Calculated properties

rhombohedral Au2Ca4Rh [R-3m, No. 166]; r²SCAN; energy of formation -0.6 eV per atom
CoNi6Cu [P4/mmm]; r²SCAN; energy of formation 0.0 eV per atom
triclinic C18H14N4O2 [P-1, No. 2]; r2SCAN+rVV10; energy of formation -0.1 eV per atom
monoclinic Cu3F9Rh [Cc, No. 9]; r²SCAN; energy of formation -1.7 eV per atom
tetragonal CuF20Sb2Xe4 [I-4, No. 82]; r2SCAN+U+rVV10; energy of formation -1.6 eV per atom
orthorhombic AgPtZn2 [Pmmm, No. 47]; r²SCAN; energy of formation -0.3 eV per atom
trigonal Cl9Cs3LaNa2 [P-3m1, No. 164]; r2SCAN+rVV10; energy of formation -2.2 eV per atom
K2Na2NpO4 [C2/m]; r²SCAN; energy of formation -2.2 eV per atom
orthorhombic AgInZn6 [Pmm2, No. 25]; r²SCAN; energy of formation 0.1 eV per atom
monoclinic AuCo4La8 [C2/m, No. 12]; r²SCAN; energy of formation -0.1 eV per atom
rhombohedral HPRa [R3m, No. 160]; r2SCAN+rVV10; energy of formation -0.8 eV per atom
kappa-GeHf9Mo4; r²SCAN; energy of formation -0.2 eV per atom
Pd2GaAl [P21]; r²SCAN; energy of formation -0.8 eV per atom
orthorhombic CuLaZn [Pnma, No. 62]; r²SCAN; energy of formation -0.3 eV per atom
Sc2ZrPdO [P4/mmm]; r²SCAN; energy of formation -1.5 eV per atom
orthorhombic Cu4La11Zn9 [Cmmm, No. 65]; r²SCAN; energy of formation -0.3 eV per atom
hexagonal HgNa6O4 [P63mc, No. 186]; r²SCAN; energy of formation -1.2 eV per atom
orthorhombic Ba2BiS5Sn [Cmc21, No. 36]; r2SCAN+rVV10; energy of formation -1.4 eV per atom
triclinic Ca6Mn8O21Sr2 [P1, No. 1]; r2SCAN+U; energy of formation -2.5 eV per atom
rhombohedral B2EuO6Ti [R-3, No. 148]; r²SCAN; energy of formation -3.0 eV per atom
trigonal Br6NpSnTl [P-31c, No. 163]; r2SCAN+U; energy of formation -1.4 eV per atom
hexagonal BCaPd3Pt [P6/mmm, No. 191]; r²SCAN; energy of formation -0.6 eV per atom
orthorhombic GaNiY [Pnma, No. 62]; r²SCAN; energy of formation -0.7 eV per atom
hexagonal GaIrTh [P-62m, No. 189]; r²SCAN; energy of formation -1.0 eV per atom
Tl2YNpSe4 [P2/m]; r2SCAN+rVV10; energy of formation -1.5 eV per atom
orthorhombic IrLaSn [Pnma, No. 62]; r²SCAN; energy of formation -0.9 eV per atom
orthorhombic CoGePt6 [Fmmm, No. 69]; r²SCAN; energy of formation -0.1 eV per atom
Chevrel-phase Mo6Se8Sr; r²SCAN; energy of formation -0.9 eV per atom
triclinic C10H9N3O4 [P-1, No. 2]; r2SCAN+rVV10; energy of formation -0.1 eV per atom
orthorhombic CoMgP [Pnma, No. 62]; r²SCAN; energy of formation -0.6 eV per atom
monoclinic Al2Pd2Zn3 [C2/m, No. 12]; r²SCAN; energy of formation -0.5 eV per atom
orthorhombic iron(III) borate [Pnma, No. 62]; r2SCAN+U; energy of formation -2.2 eV per atom